Computed values

formula  symmetry  case  functional  remark  workfunction [eV]  observed
tetragonal Pd4Te  P-421c  (0 0 1) face, film 11.5 angstroms in thickness  r2SCAN+SOC  -  4.70  -
orthorhombic Rh3ScY2  Cmmm  (0 1 0) face, film 14.1 angstroms in thickness  vdW-DF3-opt1  -  3.63  -
tetragonal InCo2Nb2  P4/mbm  (1 0 1) face, film 8.4 angstroms in thickness  MS-B86bl  -  3.71  -
hcp Ba  P63/mmc  (0001) face, film 14.2 angstroms in thickness  r2SCAN+D3(BJ)  -  2.34  Ba (bcc, Im-3m): work function 2.5 eV (photoelectric)
tetragonal Al4NiCoRu2  I4/mmm  (1 0 0) face, film 4.2 angstroms in thickness  HISS  -  4.83  -
La3Ir2PtSn3  P-62m  (10-10) surface, 19.4 Å film  v2-sregTM  -  2.81  -
tetragonal Zn2CoSc3  P4/mmm  (1 1 0) face, film 9.0 angstroms in thickness  DFT-r2SCAN  -  3.83  -
cubic CoMnTiGe  F-43m  (1 1 0) face, film 6.1 angstroms in thickness  DFT-PBEsol  -  4.49  -
Mn2TaS6  -  two-dimensional structure  DFT-r2SCAN  -  5.35  -
cubic ordered RuGe0.5Si0.5  Fm-3m  (1 1 0) face, film 4.2 angstroms in thickness  DFT-HSE06  -  4.72  -
Co3Zn  P4/mmm  (110) surface, 5.3 Å film  SOGGA  -  4.74  -
NbTi  -  (110) slab, ~10 Å thick, outermost Nb replaced by Ga  OFR2  -  4.06  -
FeCo4Ge  C2/m  (110) surface, 12.6 Å film  DFT-PBEsol  -  4.46  -
rhombohedral PtKF6  R-3  (11-20) face, film 11.2 angstroms in thickness  DFT-PBEsol  -  8.25  -
orthorhombic Ni6Pt5Co  Immm  (0 0 1) face, film 5.6 angstroms in thickness  DFT-PBEsol  -  5.37  -
rhombohedral ZnNiPdSr  R3m  (11-20) face, film 4.3 angstroms in thickness  DFT-HSE06  -  3.68  -
monoclinic TiZr3Se2Te6  P2/m  two-dimensional structure, number of layers: 2  DFT (LDA)  -  5.18  -
tetragonal Sn4Pd  P4/nbm  (1 0 1) face, film 8.5 angstroms in thickness  rev-vdW-DF2  -  4.26  -
trigonal YSr2S3  P-3m1  (11-20) face, film 8.1 angstroms in thickness  DFT-r2SCAN  -  2.00  -
tetragonal Ga4Co5Cr  P4/mmm  (1 1 0) face, film 8.0 angstroms in thickness  DFT-HSE06  doubtful  4.40  -
CaGe2  -  (11-20) slab, ~10 Å thick, outermost Ca replaced by Ba  MS-PBEl  -  2.28  -
orthorhombic InLa2  Pnma  (0 0 1) face, film 9.8 angstroms in thickness  DFT-HSE06  -  3.26  -
orthorhombic Ga3V4Ta  Immm  (1 0 0) face, film 8.5 angstroms in thickness  r2SCAN+SOC  -  4.02  -
tetragonal TiSc4N5  I4/mmm  (1 1 0) face, film 4.4 angstroms in thickness  DFT-r2SCAN  -  1.95  -
rhombohedral MoV4  R-3m  (0001) face, film 17.4 angstroms in thickness  DFT-PBEsol  -  3.88  -
tetragonal Mo2TaB2  P4/mbm  (1 0 0) face, film 6.1 angstroms in thickness  v2-sregTM  -  4.51  -
Nb6CN2  -  (10-10) film, about 9 Å thick (on the ordered crystal's own axes), with Ti for the outermost Nb  optB88-vdW  -  3.19  -
CaAuBi2  I4/mmm  (100) surface, 9.4 Å film  DFT-HSE06  -  3.85  -
tetragonal NiPt4Co3  I4/mmm  (1 0 0) face, film 3.8 angstroms in thickness  DFT-HSE06  -  5.07  -
hexagonal ZrSc2O  P63/mmc  (10-10) face, film 5.4 angstroms in thickness  vdW-DF3-opt1  -  3.35  -
hexagonal GaPd2Ba  P63/mmc  (11-20) face, film 8.8 angstroms in thickness  r2SCAN+SOC  -  3.05  -
orthorhombic Ni2V4P3  Amm2  (0 1 0) face, film 10.5 angstroms in thickness  DFT-HSE06  -  4.08  -